[PBEsol] Zr3CN2 [P-3m1] (remark: without LO-TO splitting): highest zone-center phonon frequency = 581 cm-1